formula	space group	case	method	remark	total (electronic + ionic) dielectric constant
InAsS₃Se	P1	-	r2SCAN	-	9.2
CsRbTe	F4̄3m	-	r2SCAN	-	5.8
ScZnRhO4	Imma	+1.5% biaxial strain in the (100) plane	r2SCAN+D3(BJ)	doubtful	13.4
ordered InTe₀.₅S₀.₅	Pmn2₁	-1% uniaxial strain along [001]	PBEsol	doubtful: it relaxed to a cell whose proportions differ from the given one's by over 8%	22.7
CaSnSeO₆	P312	-	PBEsol	-	10.8
Al₂STe₂	Imm2	-	PBEsol	-	10.0
SrInClBr₂	P2₁/m	+2.4% biaxial strain in the (001) plane, other dimensions held	PBEsol	-	11.5
Mg₂As₂S₄BrCl	Cm	-	PBEsol	-	24.2
Sr₅Mg₃Ge₄	P4̄3m	-	PBEsol	doubtful	21.0
CaZn₃O₄	R3̄m	-	PBEsol	-	25.4
CaCdAl₈O₁₄	C2	+1.5% uniaxial strain along [010], other dimensions held	r2SCAN	-	9.0
ZnHfO₃	R3̄	-	PBEsol	-	20.9
FeSeS	Pmn2₁	-	PBEsol	doubtful	31.3
AlGaSSe2	Cc	-	PBEsol	-	7.9
BNbO₄	F4̄3m	+2% biaxial strain in the (001) plane	PBEsol	-	5.6
NaAgCaSnS₄	I4̄	-	PBEsol	-	7.8